formula & system & functional & remark & result \\
\hline
α-cristobalite SiO2(101) with 4.9 single silanols per nm² & reaction O-Si(SiCl3)Cl2* + H2 → O-SiH(SiCl3)Cl* + HCl (co-reactant's ligand exchange; following O-H* + Si2Cl6 → O-Si(SiCl3)Cl2* + HCl; the grafted Si is bonded to one O of the surface; SiCl3 = trichlorosilyl), 1.63 nm² cell & HSE06-D3(BJ)//r²SCAN+rVV10 & - & vacuum-aligned lowest empty level of the slab after reaction and purge of any gaseous product -1.54 eV \\
hydroxylated monoclinic HfO$_2$($\bar{1}$11) surface (2.3 terminal OH/nm², 2.3 bridging OH/nm²) & C atom (bonded to O and Cr; one of 5 alike) of intact adsorbed Cr(CO)6, coverage 0.76 per nm² & r²SCAN ΔSCF on r²SCAN+rVV10 geometries & its lab check passed, but had no case like this; a bond of the surface opens; less sure, as electrons probably drifted into a level that the hole pulls down & C 1s core-level binding energy (CLBE, from the surface's pre-adsorption vacuum level, aligned to one measured peak) 291.89 eV \\